## O3 on bare TiO2 anatase (001), coverage 0.78 × 10¹⁴ cm⁻², molecular state
HSE06-D3//r2SCAN+rVV10 results
remark: the real surface's reconstruction is left out; the surface is metastable, as it has a lower form; at best metastable, as a reacted form is lower in r2SCAN+rVV10; a bond of the surface opens
adsorption energy, defined as E(adsorbate/surface) − E(surface) − E(free adsorbate): -1.42 eV

## AlH(CH3)* → Al(CH3)* + H* on Al/Cu-terminated θ-CuAl2(101)
rev-vdW-DF2 results
breaking Al-H bond distance at the TS: 2.24 angstrom
ν‡ (magnitude of the imaginary frequency, fixed slab): 556 cm⁻¹
net Bader charge of the adsorbate at the transition state: -0.14 e
E_ZPE(TS) − E_ZPE(IS): -0.06 eV